Simulation summary

Sc<sub>3</sub>RhAl<sub>3</sub>Si<sub>2</sub>(10-10) surface [P-62m, No. 189], 5.7 Å thick
functional: vdW-DF3-opt2
work function: 3.79 eV

MnCoGe(10-10) surface [P6<sub>3</sub>/mmc, No. 194], 3.5 Å thick
functional: LDA
work function: 4.99 eV

HfCu<sub>2</sub>In(110) surface [Fm-3m, No. 225], 4.5 Å thick
functional: HSE06
work function: 4.00 eV

Zr2NbPd [P4/mmm], (110) surface, 7.1 Å film
functional: HISS
work function: 4.10 eV

YbPt2B [P6222], (11-20) surface, 8.9 Å film
functional: v2-sregTM
work function: 4.04 eV

FePt<sub>4</sub>Zn(110) surface [P4/mmm, No. 123], 3.9 Å thick
functional: HSE06
work function: 5.17 eV

Mg<sub>4</sub>YPt<sub>2</sub>(001) surface [P4<sub>2</sub>/mnm, No. 136], 4.4 Å thick
functional: vdW-DF
work function: 2.97 eV

Ni<sub>2</sub>HfGe<sub>2</sub>(100) surface [P4/nmm, No. 129], 3.8 Å thick
functional: r2SCAN+rVV10
work function: 4.55 eV

lacunar spinel V4GaSe8 [F-43m], (001) surface, 5.0 Å film
functional: r2SCAN
work function: 5.01 eV

Sr<sub>4</sub>In<sub>2</sub>Ga, (10-11)-oriented film, roughly 14 angstroms thick, using the ordered phase's crystallographic axes
functional: HSE06
work function: 2.86 eV

W6Mo [I4/mmm], (001) surface, 11.0 Å film
functional: MS-PBEl
work function: 4.03 eV

RhAg<sub>8</sub>(100) surface [I4/mmm, No. 139], 8.5 Å thick
functional: HSE12s
remark: doubtful
work function: 3.97 eV

La<sub>2</sub>NiCuGe<sub>2</sub>(11-20) surface [P-6m2, No. 187], 4.2 Å thick
functional: PBEsol
work function: 3.84 eV

Sc<sub>2</sub>Cr<sub>2</sub>CSi<sub>2</sub>(100) surface [C2/m, No. 12], 4.2 Å thick
functional: r2SCAN+SOC
work function: 3.76 eV

LuRhSn(10-10) surface [P-62m, No. 189], 19.5 Å thick
functional: r2SCAN+SOC
work function: 3.87 eV

Sc<sub>2</sub>SeS(11-20) surface [P6<sub>3</sub>/mmc, No. 194], 3.7 Å thick
functional: HSE06
work function: 3.70 eV